We ran HSE06 on tetragonal Ga2CoNi (P4/mmm) and found that its near-Fermi-level density of states (DOS, window half-width ≈ 0.2 eV) is 0.204 states/eV per atom and its average Fermi velocity is 8.475 10⁵ m/s.